Computed values

r²SCAN+rVV10 predicts that defect chalcopyrite cadmium gallium telluride in I-4, tetragonal has a calculated least direct gap slope with log volume of -2.72 eV and a hydrostatic bulk modulus of 33.3 GPa.